The reaction O-H* + Mo(NMe2)4 → O-Mo(NMe2)3* + HNMe2 (Mo(NMe2)4 = tetrakis(dimethylamido)molybdenum) at a full inhibitor layer of (dimethylamino)trimethylsilane (bound by SiMe3(NMe2) + H* → SiC3H9* + C2H7N; 2.7 per nm²), less one molecule per cell, on amorphous Al2O3 with 7.2×10¹⁴ OH/cm² (A = 1.11 nm² per cell) was studied in r2SCAN+rVV10 (remark: not checked against measurements; its electronic state is in doubt; one patch of a glass that a learned potential made; the slab has a lower form), where its TS energy relative to separated reactants equals 0.18 eV, its transition-state energy relative to the adsorbed state equals 1.06 eV and its transition-state energy difference between the inhibited and uninhibited surfaces (inhibited − uninhibited, each at its best site) equals 1.32 eV.